First-principles data

formula; space group; case; theory; mean atomic volume [Å^3/atom]
Ti2VNi; P4/mmm; -; PET-OMat-S (machine-learned potential); 14.3
trigonal CdZn2Se3; No. 156; at 4.5 GPa; Stillinger-Weber (force field); 22.8
monoclinic Ca2CdC3N6; No. 12; -; AM05; 14.1
Rh2In2Sn; P-3m1; -; HSEsol; 18.5
rhombohedral HgZn3Se2Te2; No. 160; -; r²SCAN+rVV10; 26.8
rhombohedral CaIn2SnO6; No. 146; -; HISS; 12.7
tetragonal Rh4NiPtAl6; No. 139; -; HSE06 hybrid DFT; 13.1
PbSn3Se3S; Amm2; -; r2SCAN meta-GGA; 27.5
cubic Ag3Ga; No. 221; -; SCAN; 16.7
tetragonal BaLaAgO4; No. 107; -; MACE-MPA-0 (machine-learned potential); 15.9
Mg4ZnSSeTe3; Cm; -; HSE06 hybrid DFT; 28.9
rhombohedral Au2GeSb; No. 166; -; r2SCAN meta-GGA; 21.1